ordered TaAs$_{1.25}$P$_{0.75}$ [P1, no. 1] by r2SCAN → formation energy per atom -0.60 eV atom⁻¹